Simulation summary

| crystal | case | method | remark | ΔE_abs of S vs. gas-phase H2S − H2 (negative = exothermic) [eV] | energy relative to the S adatom [eV] |
|---|---|---|---|---|---|
| atomic sulfur incorporated interstitially just below the (100)-oriented Rh surface | 1.7 S atoms/nm², most stable site 2.15 to 4.3 Å deep | rev-vdW-DF2 | this method missed its lab check on pure metals | 1.64 | 4.58 |